When an O atom (bonded to 4 In; 3.53 Å from the defect) at interstitial H (charge +1; as a hydroxyl; nearest metals In at 2.7 Å, In at 2.7 Å, In at 2.8 Å, In at 2.9 Å and In at 3.0 Å) in amorphous indium gallium oxide with an atomic In:Ga ratio of 3:1 is calculated with r²SCAN (remark: not checked against measurements; a learned potential made the glass; includes a lasting rearrangement of the glass; without the cell's charged background, about 0.2 eV higher per unit of positive charge; with the core hole its sign may differ), the initial-state chemical shift of the O 1s binding energy from its mean in the defect-free film is 0.12 eV and the O 1s binding energy shift without final-state effects, relative to the same atom in the absence of the defect is -0.03 eV.